DFT results

crystal  symmetry  case  method  remark  energy measured from that of the Pm ordering with an unlike-pair fraction of 22% [meV atom⁻¹]
SnHfSi₂O₈  Pm  Pm atomic arrangement with 44% mixed pairs  MACE-MPA-0 (machine-learned potential)  doubtful: a label or description may not fit the structure that was computed  0.000